Calculated properties

* PdHF₆ (C2/c, #15): r2SCAN meta-GGA elastic shear modulus 10 GPa, E-modulus 24 GPa